Pt3Zr2Se10 in #164 by HSE06+D3(BJ) → N(E) within ~0.4 eV of E_F 0.087 states/eV per atom
ordered Cd0.5Hg0.25Zn0.25Se in #38, Va_Se^0 defect (next to 2 Cd and 2 Zn), 32-atom host supercell, chemical potentials taken from the elemental phases by r2SCAN+D4 → energy of formation 3.18 eV
NbAu4 in R-3m by DFT (PBEsol) → N(E) within ~0.2 eV of E_F 0.488 states/eV per atom
CoPd, (10-10) film, about 9 Å thick ({211} on the underlying cubic axes), with Cu for the outermost Pd by DFT (PBEsol) → N(E) within ~0.2 eV of E_F 1.137 states/eV per atom, spin polarisation of the electronic states near the Fermi level -54.19 %, largest local magnetic moment (spin contribution) 1.947 μ_B